With r2SCAN meta-GGA, we obtain for RuAsSe (space group No. 4) a distance to the next valence band of 0.21 eV.
Calculations on C17H15N3 (space group No. 2) with r2SCAN+rVV10 yield a distance to the next valence band of 0.05 eV.
With r2SCAN+rVV10, we obtain for CuGaBrCl3 (space group No. 1) a distance to the next valence band of 0.01 eV.
With r2SCAN+rVV10, we obtain for trigonal indium sulfide a distance to the next valence band of 0.17 eV.
With r2SCAN+rVV10, we obtain for RbSb2Cl7 (space group No. 2) a distance to the next valence band of 0.01 eV.
With r2SCAN+rVV10, we obtain for rhodium(III) iodide (RhI3) (space group No. 148) a distance to the next valence band of 0.08 eV.
Calculations on C24H22N4O6 (space group No. 2) with r2SCAN+rVV10 yield a distance to the next valence band of 0.22 eV.
Calculations on TaHSeS (space group R3m) with r2SCAN+rVV10 yield a distance to the next valence band of 0.67 eV.
Calculations on KBC4N4 (space group No. 88) with r2SCAN meta-GGA yield a distance to the next valence band of 0.00 eV.
Calculations on Sr4BiSe2I (space group No. 10) with r2SCAN+rVV10 yield a distance to the next valence band of 0.58 eV.
With r2SCAN meta-GGA, we obtain for Li3Y2AlS6 (space group No. 12) a distance to the next valence band of 0.00 eV.
Calculations on Ca2AsP (space group No. 156) with r2SCAN+rVV10 yield a distance to the next valence band of 0.00 eV.
With r2SCAN meta-GGA, we obtain for Cu2TeSeS2 (space group Cmc21) a distance to the next valence band of 0.01 eV.
With r2SCAN+rVV10, we obtain for C14H14BrNO (space group P-1) a distance to the next valence band of 0.10 eV.
Calculations on K2CaZrSe4 (space group P2/m) with r2SCAN+rVV10 yield a distance to the next valence band of 0.13 eV.
With r2SCAN+rVV10, we obtain for Cs2(SH)I (space group No. 11) a distance to the next valence band of 0.00 eV.